Simulation summary

- the reaction cyclo[CH2CH2CH2CH2CH]* → cyclo[CH2CH2CH2CHCH]* + H* on Rh(100): harmonic transition-state theory on optB88-vdW//rev-vdW-DF2 (remark: the same calculation in rev-vdW-DF2 missed its lab check on barriers) log10(k1/s⁻¹), forward step, T = 200 °C 10.6, log10(k1/s⁻¹), forward step, T = 300 °C 10.9, log10(k1/s⁻¹), forward step, T = 400 °C 11.2, log10 of the site-normalized backward rate constant in s⁻¹ at unit coverages, 300 °C 6.8